Computed values

At the r²SCAN level, CaCuRuGe₂ (I4̄m2) shows a density of 6.620 g cm⁻³, an average nearest-neighbour interatomic distance of 2.581 Å, a cell parameter a of 4.063 Å, a c of 10.63 Å and a ⟨d⟩ from the Cu site to its 4 NNs of 2.436 Å.
At the r²SCAN level, ordered Hg₀.₆Zn₀.₄Se₀.₄Te₀.₆ (Imm2) shows a density of 7.046 g cm⁻³, an average nearest-neighbour interatomic distance of 2.667 Å, a cell parameter a of 4.375 Å, a lattice parameter b of 4.396 Å and a ⟨d⟩ from the Hg site to its 4 NNs of 2.794 Å.
At the r²SCAN level, BaMnO₂ (Cmcm) shows a density of 5.514 g cm⁻³, an average nearest-neighbour interatomic distance of 2.112 Å, a cell parameter a of 3.979 Å, a lattice parameter b of 16.90 Å, a c of 4.017 Å and a ⟨d⟩ from the Mn site to its 4 NNs of 1.967 Å.
At the HSE06 level, AuCdAlS₃ (Cm) shows a density of 5.291 g cm⁻³, an average nearest-neighbour interatomic distance of 2.320 Å, a cell parameter a of 13.25 Å, a lattice parameter b of 3.938 Å, a c of 5.766 Å and a conventional-cell β of 115.5 °.
According to r²SCAN, Te3SeO8 (C2) has a density of 5.498 g cm⁻³, an average nearest-neighbour interatomic distance of 1.833 Å, a cell parameter a of 6.786 Å, a lattice parameter b of 6.933 Å, a c of 7.572 Å and a conventional-cell β of 90.73 °.
According to r²SCAN, ordered Ti₀.₅Zr₀.₅SnBi (P4mm) has a density of 9.128 g cm⁻³, an average nearest-neighbour interatomic distance of 2.991 Å, a cell parameter a of 4.062 Å, a c of 8.760 Å and a ⟨d⟩ from the Bi site to its 5 NNs of 3.086 Å.
At the r²SCAN level, Rb₂InLaS₄ (P2/m) shows a density of 4.060 g cm⁻³, an average nearest-neighbour interatomic distance of 2.906 Å, a cell parameter a of 7.118 Å, a lattice parameter b of 4.126 Å, a c of 8.074 Å and a conventional-cell β of 107.5 °.
According to HSE06, ScRhTe (F-43m) (+2.25% biaxial strain in the (001) plane) has a density of 7.300 g cm⁻³, an average nearest-neighbour interatomic distance of 2.731 Å, a minimum distance from Rh to its nearest neighbors of 2.731 Å, a maximum first-shell bond length around rhodium of 2.731 Å and a strain perpendicular to the (001) plane of -1.962 %.
At the r²SCAN level, Y₂Sc₂CSn₂ (I4/mmm) shows a density of 5.321 g cm⁻³, an average nearest-neighbour interatomic distance of 2.574 Å, a cell parameter a of 4.530 Å, a c of 15.73 Å and a ⟨d⟩ from the Sn site to its 9 NNs of 3.175 Å.
According to r²SCAN, BiAlO2S (P4mm) has a density of 6.500 g cm⁻³, an average nearest-neighbour interatomic distance of 2.082 Å, a cell parameter a of 3.710 Å, a c of 5.568 Å and a ⟨d⟩ from the Al site to its 5 NNs of 1.994 Å.
According to r²SCAN, Pt₄Mg₃In₅ (P4̄3m) has a density of 9.293 g cm⁻³, an average nearest-neighbour interatomic distance of 2.746 Å, a cell parameter a of 6.342 Å, a mean In–neighbor distance (4 nearest neighbors) of 2.746 Å and a mean Mg–neighbor distance (4 nearest neighbors) of 2.746 Å.
At the rVV10 level, NaVOCl₄ (C2) shows a density of 2.605 g cm⁻³, an average nearest-neighbour interatomic distance of 2.192 Å, a cell parameter a of 12.12 Å, a lattice parameter b of 3.870 Å, a c of 6.656 Å and a conventional-cell β of 108.9 °.
At the r²SCAN level, Cu₂GaGe₃ (P4̄m2) shows a density of 6.930 g cm⁻³, an average nearest-neighbour interatomic distance of 2.526 Å, a cell parameter a of 4.143 Å, a c of 5.789 Å and a ⟨d⟩ from the Ge site to its 4 NNs of 2.526 Å.
According to r²SCAN, Mg₄CuAg₂ (R3̄m) has a density of 4.705 g cm⁻³, an average nearest-neighbour interatomic distance of 2.746 Å, a cell parameter a of 4.577 Å, a c of 21.97 Å and a ⟨d⟩ from the Cu site to its 14 NNs of 2.961 Å.
According to PBEsol, Zr₃MoSi₂Ge₂ (Pmm2) has a density of 6.835 g cm⁻³, an average nearest-neighbour interatomic distance of 2.660 Å, a cell parameter a of 3.760 Å, a lattice parameter b of 7.552 Å, a c of 4.887 Å and a ⟨d⟩ from the Zr site to its 12 NNs of 2.961 Å.
Measurements on Zn3PI3 (disordered defect zincblende, F-43m) find a density of 4.87 g/cm³. At the r²SCAN level, Zn₃PI₃ (Pm) shows a density of 4.799 g cm⁻³, an average nearest-neighbour interatomic distance of 2.473 Å, a cell parameter a of 6.916 Å, a lattice parameter b of 4.139 Å, a c of 7.348 Å and a conventional-cell β of 90.11 °.